{"compound": "FeIr₂Ni₈ intermetallic", "space_group": "C2/m", "method": "HSE06 hybrid DFT", "remark": "doubtful: it includes the strain energy of another functional's geometry", "formation energy [eV per atom]": -0.08}
{"compound": "magnesium silver fluoride MgAgF₄", "space_group": "P2₁/c", "method": "r²SCAN+SOC", "remark": "doubtful: it includes the strain energy of another functional's geometry", "formation energy [eV per atom]": -2.52}
{"compound": "Si₇C₄Ge₃", "space_group": "R3", "method": "vdW-DF", "remark": "doubtful: it includes the strain energy of another functional's geometry", "formation energy [eV per atom]": 0.21}
{"compound": "titanium lead oxide Ti₆Pb₂O", "space_group": "P-3m1", "method": "vdW-DF2", "remark": "doubtful: it includes the strain energy of another functional's geometry", "formation energy [eV per atom]": -0.55}
{"compound": "SrIn₂Ge₂O₈", "space_group": "P-3", "method": "rev-vdW-DF2", "remark": "doubtful: it includes the strain energy of another functional's geometry", "formation energy [eV per atom]": -1.89}
{"compound": "Ta2Pt2SiGe", "space_group": "Pmn21", "method": "r2SCAN meta-GGA", "formation energy [eV per atom]": -0.59}
{"compound": "manganese nickel phosphide MnNiP", "space_group": "P4/nmm", "method": "r²SCAN+rVV10", "formation energy [eV per atom]": -0.60}
{"compound": "Ti₈Mo₄Ni₃Rh intermetallic", "space_group": "Pm-3m", "method": "r2SCAN meta-GGA", "formation energy [eV per atom]": -0.35}
{"compound": "WIrCo₂ intermetallic", "space_group": "Cmcm", "method": "mBEEF", "remark": "doubtful: it includes the strain energy of another functional's geometry", "formation energy [eV per atom]": -0.16}
{"compound": "Cs₆BiSbTe₆", "space_group": "R3m", "method": "MACE-MPA-0+D3(BJ) (machine-learned potential)", "formation energy [eV per atom]": -0.77}
{"compound": "ZnSnPAs", "space_group": "I2₁2₁2₁", "method": "DFT (PBEsol)", "formation energy [eV per atom]": -0.17}
{"compound": "barium yttrium gold telluride BaYAuTe₃", "space_group": "Cmcm", "method": "DFT-LDA", "remark": "doubtful: it includes the strain energy of another functional's geometry", "formation energy [eV per atom]": -1.23}
{"compound": "InGaN2", "space_group": "Pmc21", "method": "HSE06 hybrid DFT", "formation energy [eV per atom]": -0.21}
{"compound": "SrZrAs₂O₈", "space_group": "C2/m", "method": "TM", "formation energy [eV per atom]": -2.24}
{"compound": "lanthanum platinum selenide La₂PtSe", "space_group": "R-3m", "method": "PET-OMAD-S (machine-learned potential)", "formation energy [eV per atom]": -1.54}
{"compound": "Y₃Rh₂AgIn₃ intermetallic", "space_group": "P-62m", "method": "DFT (PBEsol)", "formation energy [eV per atom]": -0.67}
{"compound": "VIr₅ intermetallic", "space_group": "Cmmm", "method": "MACE-MPA-0 (machine-learned potential)", "formation energy [eV per atom]": -0.31}
{"compound": "MnFe₂Pt₈ intermetallic", "space_group": "C2/m", "method": "DFT (PBEsol)", "formation energy [eV per atom]": -0.19}
{"compound": "In2GaAlN2P2", "space_group": "Pm", "method": "DFT (PBEsol)", "formation energy [eV per atom]": -0.22}
{"compound": "Ba2MgSn6", "space_group": "P-3m1", "method": "r2SCAN meta-GGA", "formation energy [eV per atom]": -0.47}
{"compound": "calcium lead bromide Ca₂PbBr₆", "space_group": "P-31m", "method": "r²SCAN+SOC", "remark": "doubtful: it includes the strain energy of another functional's geometry", "formation energy [eV per atom]": -1.97}
{"compound": "cesium lithium tin chloride CsLiSnCl₆", "space_group": "P312", "method": "SCAN+rVV10", "remark": "doubtful: it includes the strain energy of another functional's geometry", "formation energy [eV per atom]": -1.67}
{"compound": "SnHg3Se4", "space_group": "I-42m", "method": "rMS-RPBEl", "remark": "doubtful: it includes the strain energy of another functional's geometry", "formation energy [eV per atom]": -0.13}
{"compound": "Al₅P₄Sb", "space_group": "I-4", "method": "r2SCAN meta-GGA", "formation energy [eV per atom]": -0.62}